Formula & Case & Functional & Remark & Result \\
\hline
CH4 oxidative addition at the (acac)Ir fragment to form (acac)IrH(CH3) in the gas phase & acac: acetylacetonate & CCSD(T)//ωB97X-D3(BJ) & the same calculation in ωB97M-V missed its lab check on activation energies; its basis overbinds saddles with such heavy atoms, so the barrier is probably too low & singlet TS enthalpy at 298 K with respect to the isolated reactants (step 2 of 2) -86.5 kJ mol⁻¹ \\
the gas-phase protolysis Mo(CH2CHCH2)4 + HCl → Mo(CH2CHCH2)3Cl + CH3CHCH2 & - & ωB97M-V//ωB97X-D3(BJ) & this method missed its lab check on activation energies & singlet TS enthalpy at 298 K with respect to the isolated reactants (step 1 of 2) 86.4 kJ mol⁻¹ \\
homogeneous gas-phase protolytic reaction between Ta(NH2)Br4 and NH3 producing Ta(NH2)2Br3 and HBr & - & CCSD(T)//ωB97X-D3(BJ) & the same calculation in ωB97M-V missed its lab check on activation energies; its basis overbinds saddles with such heavy atoms, so the barrier is probably too low & singlet TS enthalpy at 298 K with respect to the isolated reactants (step 2 of 2) 29.8 kJ mol⁻¹ \\
WOF4 + In(CH3)3 → WO(CH3)F3 + In(CH3)2F (gas-phase ligand exchange) & - & PBE0-D3(BJ)//ωB97X-D3(BJ) & not checked against measurements & singlet TS enthalpy at 298 K with respect to the isolated reactants (step 2 of 2) 14.5 kJ mol⁻¹ \\
RhCl3 + BBr3 → RhBrCl2 + BBr2Cl (gas-phase ligand exchange) & - & PW6B95-D3(BJ)//ωB97X-D3(BJ) & not checked against measurements; a ground state's spin is unsure; a lower saddle may exist & singlet TS enthalpy at 298 K with respect to the isolated reactants (step 2 of 2) -89.5 kJ mol⁻¹ \\
gas-phase protolysis Ru(C2H5)Cp(CO)2 + H2O2 → Ru(OOH)Cp(CO)2 + C2H6 & - & PBE0-D3(BJ)//ωB97X-D3(BJ) & the same calculation in ωB97M-V missed its lab check on activation energies & singlet TS enthalpy at 298 K with respect to the isolated reactants (step 1 of 2) 151.9 kJ mol⁻¹ \\
the gas-phase ligand exchange Rh(acac)(cod) + SiCl4 → Rh(cod)Cl + SiCl3OC(CH3)(CHC(CH3)(O)) & acac: acetylacetonate, cod: 1,5-cyclooctadiene & PBE0-D3(BJ)//ωB97X-D3(BJ) & not checked against measurements & singlet TS enthalpy at 298 K with respect to the isolated reactants (step 2 of 2) 21.8 kJ mol⁻¹ \\
WHBr4 + BH3 → WH2Br3 + BH2Br (gas-phase ligand exchange) & - & r2SCAN-D4//ωB97X-D3(BJ) (ωB97X-V for some structures) & not checked against measurements; a far lower saddle may exist; strong spin-orbit coupling is left out & H(TS) − H(separated reactants) at 298 K, doublet path, step 2 of 2 -37.2 kJ mol⁻¹ \\